First-principles data

Nb2HfSe6 (C2/m, No. 12), free-standing 2D crystal, number of layers: 1; r2SCAN+D3(BJ); density of states within about 0.2 eV of the Fermi level 0.558 states/eV per atom
TcUC2 (Pnma, No. 62), (001) slab, 5.5 Å thin film; optPBE-vdW; density of states within about 0.2 eV of the Fermi level 1.397 states/eV per atom
Zn3Au4Ni (P4/mmm, No. 123); SOGGA; density of states within about 0.2 eV of the Fermi level 0.389 states/eV per atom
Cu3Au-type InNi3; HISS; density of states within about 0.2 eV of the Fermi level 0.276 states/eV per atom; spin polarisation near the Fermi level -4.30 %
MnCoCaGe2 (I-4m2, No. 119), (100) slab, 7.9 Å thin film; HSE; density of states within about 0.2 eV of the Fermi level 0.227 states/eV per atom; spin polarisation near the Fermi level 64.69 %; largest spin moment on one atom 3.905 μB
Ga2ZnY3 (P4/mmm, No. 123), (110) slab, 9.9 Å thin film; GGA-PBEsol; density of states within about 0.2 eV of the Fermi level 0.735 states/eV per atom
MnRhCoSi (F-43m), (110) surface, 8.1 Å film; HSE; density of states within about 0.2 eV of the Fermi level 0.246 states/eV per atom; spin polarisation near the Fermi level 31.19 %; largest spin moment on one atom 4.226 μB
B2 AlPt, (110) slab, 10.8 Å thin film; GGA-PBEsol; density of states within about 0.2 eV of the Fermi level 0.365 states/eV per atom
AlB2-type HfB2 (P6/mmm), (10-11) surface, 6.4 Å film; r2SCAN+SOC; density of states within about 0.2 eV of the Fermi level 0.265 states/eV per atom
Ni4Ru (Immm, No. 71), (010) slab, 5.3 Å thin film; BEEF-vdW; density of states within about 0.2 eV of the Fermi level 1.644 states/eV per atom; spin polarisation near the Fermi level -21.01 %; largest spin moment on one atom 0.649 μB
Co (P6/mmm, No. 191), (0001) slab, 10.4 Å thin film; r²SCAN; density of states within about 0.2 eV of the Fermi level 0.618 states/eV per atom; spin polarisation near the Fermi level -53.24 %; largest spin moment on one atom 2.124 μB
SnCu2LaSb, (110)-oriented slab, thickness ≈ 9 Å, indexed as {100} in the underlying tetragonal cell, Zn substituted for the outermost Cu; BLYP; density of states within about 0.2 eV of the Fermi level 0.257 states/eV per atom
Y3PTe2 (P-3m1, No. 164); r2SCAN+SOC; density of states within about 0.2 eV of the Fermi level 0.437 states/eV per atom
Y3Ge2Si2 (C2/m, No. 12); r²SCAN; density of states within about 0.2 eV of the Fermi level 0.418 states/eV per atom
Ga3RhSr (I4mm, No. 107), (100) slab, 13.0 Å thin film; GGA-PBEsol (remark: doubtful: the cell's symmetry or starting geometry may have kept it from a lower structure); density of states within about 0.2 eV of the Fermi level 0.563 states/eV per atom
CrHf2N3 (Immm, No. 71); r²SCAN; density of states within about 0.2 eV of the Fermi level 0.247 states/eV per atom; spin polarisation near the Fermi level -10.13 %; largest spin moment on one atom 2.696 μB